Simulation summary

BNiRh2Ti (space group No. 123) / r²SCAN+SOC / density of states within about 0.2 eV of the Fermi level 0.841 states/eV per atom / largest spin moment on one atom 0.653 μB / largest orbital moment on one atom, in size 0.015 μB
AlAsGaN (space group No. 160) / hybrid DFT (HSE06) / density of states within about 0.2 eV of the Fermi level 0.061 states/eV per atom
FeMn3 (space group No. 221) / DFT (LDA) / density of states within about 0.2 eV of the Fermi level 1.407 states/eV per atom / mean Fermi velocity 3.291 10⁵ m/s
Ba2CuO3 (space group No. 71) / MS-B86bl / density of states within about 0.2 eV of the Fermi level 0.117 states/eV per atom
NbS2Se2Sn (space group No. 164), +1.2% (0001) biaxial strain / SG4 / density of states within about 0.2 eV of the Fermi level 0.391 states/eV per atom
Hf3TaN4 (space group Pmm2), +2.25% uniaxial strain along [100], other dimensions held / DFT (PBEsol) / density of states within about 0.2 eV of the Fermi level 0.309 states/eV per atom / energy relative to the unstrained cell 9.641 meV/atom / uniaxial stress, positive in tension 12.00 GPa
IrAu2 (space group I4/mmm) / DFT (PBEsol) / density of states within about 0.2 eV of the Fermi level 1.083 states/eV per atom / mean Fermi velocity 3.349 10⁵ m/s / spin polarisation near the Fermi level -3.90 % / largest spin moment on one atom 0.203 μB / Drude plasma energy (mean over directions) 5.575 eV / Drude plasma energy (in the basal plane) 6.224 eV
TaV5W2 (space group No. 139) / r²SCAN+SOC / density of states within about 0.2 eV of the Fermi level 1.324 states/eV per atom